Calculated properties

1. C5H9N2O8Tb in No. 20: r2SCAN+rVV10 electron density of states mass 9.0 m_e, effective density of conduction states at 300 K 6.8e+20 per cm³, distance to the next conduction band 0.01 eV, hole mass 6.8 m_e, hole density of states mass 7.0 m_e, effective density of valence states at 300 K 4.6e+20 per cm³
2. Cs3AcTa2O8 in P-3m1: r²SCAN electron density of states mass 0.45 m_e, effective density of conduction states at 300 K 7.6e+18 per cm³, distance to the next conduction band 0.36 eV, hole mass 8.3 m_e, hole density of states mass 15 m_e, effective density of valence states at 300 K 1.4e+21 per cm³
3. Cs3ScCl6 in C2/c: r2SCAN+rVV10 electron density of states mass 9.5 m_e, effective density of conduction states at 300 K 7.3e+20 per cm³, distance to the next conduction band 0.00 eV, hole mass 8.3 m_e, hole density of states mass 6.5 m_e, effective density of valence states at 300 K 4.2e+20 per cm³
4. Pu3LiRb4O12 in No. 42: r²SCAN electron density of states mass 3.8 m_e, effective density of conduction states at 300 K 1.9e+20 per cm³, distance to the next conduction band of its spin 0.09 eV, hole mass 8.1 m_e, hole density of states mass 7.5 m_e, effective density of valence states at 300 K 5.2e+20 per cm³
5. ZnRa2N2 in No. 139: r²SCAN electron density of states mass 0.72 m_e, effective density of conduction states at 300 K 1.5e+19 per cm³, distance to the next conduction band 0.72 eV, hole mass 0.83 m_e, hole density of states mass 2.1 m_e, effective density of valence states at 300 K 7.5e+19 per cm³
6. HfPbNa2Te4 in No. 10: r2SCAN+rVV10 electron density of states mass 1.4 m_e, effective density of conduction states at 300 K 4.4e+19 per cm³, distance to the next conduction band 1.13 eV, hole mass 0.50 m_e, hole density of states mass 0.62 m_e, effective density of valence states at 300 K 1.2e+19 per cm³
7. AgLiSiF6 in No. 163: r²SCAN electron density of states mass 0.66 m_e, effective density of conduction states at 300 K 1.3e+19 per cm³, distance to the next conduction band 1.07 eV, hole mass 5.7 m_e, hole density of states mass 26 m_e, effective density of valence states at 300 K 3.4e+21 per cm³
8. Ga2SrO4 in No. 14: r²SCAN electron density of states mass 0.38 m_e, effective density of conduction states at 300 K 5.8e+18 per cm³, distance to the next conduction band 1.65 eV, hole mass 20 m_e, hole density of states mass 11 m_e, effective density of valence states at 300 K 9.1e+20 per cm³
9. Sr2IO5 in C2: r²SCAN electron density of states mass 2.3 m_e, effective density of conduction states at 300 K 8.6e+19 per cm³, distance to the next conduction band of its spin 3.33 eV, hole mass 13 m_e, hole density of states mass 13 m_e, effective density of valence states at 300 K 1.1e+21 per cm³
10. NiLa2SiI2 in No. 156: r2SCAN+rVV10 electron density of states mass 16 m_e, effective density of conduction states at 300 K 1.6e+21 per cm³, distance to the next conduction band 0.15 eV, hole mass 0.89 m_e, hole density of states mass 2.4 m_e, effective density of valence states at 300 K 9.2e+19 per cm³
11. PuK2SbTe4 in No. 10: r2SCAN+rVV10 electron density of states mass 8.2 m_e, effective density of conduction states at 300 K 5.9e+20 per cm³, distance to the next conduction band of its spin 0.00 eV, distance to the conduction bottom of the other spin 0.39 eV, hole mass 7.3 m_e, hole density of states mass 4.0 m_e
12. CaFe2O10As2 in No. 12: r2SCAN+U electron density of states mass 13 m_e, effective density of conduction states at 300 K 1.2e+21 per cm³, distance to the next conduction band of its spin 0.00 eV, hole mass 2.9 m_e, hole density of states mass 3.3 m_e, effective density of valence states at 300 K 1.5e+20 per cm³
13. C28H22Cl4O4 in No. 2: r2SCAN+rVV10 electron density of states mass 3.4 m_e, effective density of conduction states at 300 K 1.6e+20 per cm³, distance to the next conduction band 2.17 eV, hole mass 1.3 m_e, hole density of states mass 3.2 m_e, effective density of valence states at 300 K 1.4e+20 per cm³
14. C5HF4N in No. 62: r2SCAN+rVV10 electron density of states mass 3.0 m_e, effective density of conduction states at 300 K 1.3e+20 per cm³, distance to the next conduction band 0.00 eV, hole mass 20 m_e, hole density of states mass 15 m_e, effective density of valence states at 300 K 1.4e+21 per cm³
15. VCsP2S7 in No. 5: r²SCAN electron density of states mass 8.2 m_e, effective density of conduction states at 300 K 5.9e+20 per cm³, distance to the next conduction band of its spin 1.02 eV, hole mass 7.8 m_e, hole density of states mass 4.7 m_e, effective density of valence states at 300 K 2.6e+20 per cm³
16. CdLaSbO in No. 129: r²SCAN electron density of states mass 2.8 m_e, effective density of conduction states at 300 K 1.2e+20 per cm³, distance to the next conduction band 0.00 eV, hole mass 0.36 m_e, hole density of states mass 1.6 m_e, effective density of valence states at 300 K 4.9e+19 per cm³